Simulation summary

* thermal ALD of Mo on Mo(110) from MoCl4, then chd, doses: 10 Pa for 2 s then 100 Pa for 10 s, with 5 s purges, chd: 1,3-cyclohexadiene: a mean-field microkinetic model on rev-vdW-DF2 (worse than guessing on published processes) (remark: this model missed its lab check; no growth of Mo, with solid MoCl2 favoured; that may be false, as this functional puts deposition too far uphill) net Mo growth per cycle at 400 °C 0.00 atoms/nm²